ZnInGaTe4 [I-4] was studied in r2SCAN meta-GGA, where its largest eigenvalue of κ_lat (r2SCAN, phonon BTE, T = 300 K) equals 4.67 W/(m·K).